Calculations on trigonal TiWCN (No. 156) with rSCAN yield an average DOS within approximately ±0.2 eV of the Fermi level of 0.316 states/eV per atom. Calculations on monoclinic lithium manganese(III) oxide (No. 13) (sheared by +3% between the [001] and [010] axes) with DFT (PBE) (remark: doubtful: the differences between the cells may be largely numerical noise or rounding) yield an electron effective mass of 1.65 m0. Calculations on cubic double perovskite Sr2ZnMoO6 (-1% isotropic strain within the (110) plane) with DFT (PBE) (remark: doubtful) yield a directional harmonic mean hole mass ⟨1/mh*⟩⁻¹ of 0.702 m0. With PBE+rVV10L, we obtain for orthorhombic ordered SnS0.5Se0.5 (No. 25) (-1% isotropic strain within the (001) plane) a mean atomic volume of 26 A^3/atom. Calculations on rhombohedral Cd2HfSnO6 (No. 146) with HSE06+D3(BJ) yield a calculated direct band gap of 3.387 eV. With r2SCAN meta-GGA, we obtain for orthorhombic RuCoNi2Al5 (No. 25) (pressurized to 16 GPa) a calculated energy gap of 0.0 eV. With SevenNet-l3i5 (machine-learned potential), we obtain for LiFe6SnGe3 (R3m) a heat of formation of -0.2 eV/atom. Calculations on rhombohedral InGa6Sb7 (No. 160) (+1% [11-20] uniaxial strain) with DFT (PBE) yield a mean atomic volume of 31 A^3/atom. Calculations on W2MoS6O3 (Cmmm) (at 1 GPa) with DFT (PBE) yield a mean atomic volume of 23 A^3/atom. With DFT (PBEsol), we obtain for orthorhombic K2TiCl4Br2 (No. 44) (remark: doubtful) an electron effective mass of 1.88 m0. With DFT (PBEsol), we obtain for monoclinic ScRh6C2S2 (No. 6) a density ρ of 8.609 g cm⁻³, a mean nearest-neighbour (NN) spacing of 2.097 Å, an a-axis length of 6.762 Å, a lattice constant b of 3.238 Å, a length of lattice vector c of 7.123 Å and an interaxial angle β in the conventional cell of 111.9 °. With DFT (PBEsol), we obtain for SrB6 (Pm-3m) a density ρ of 3.485 g cm⁻³, a mean nearest-neighbour (NN) spacing of 1.889 Å, an a-axis length of 4.173 Å and an average nearest-neighbor distance at the 24-coordinate Sr site of 3.069 Å. Experimentally, it has a density of 3.42 g/cm³ (X-ray density) and a = 4.198 Å (cubic).